Calculated properties

We ran DFT (r2SCAN) on the (103) surface of TbCu2Si2 (I4/mmm) and found that its work function is 4.19 eV.

We ran DFT (r2SCAN) on the (150) facet of CaGe3La (#63) and found that its work function is 3.05 eV.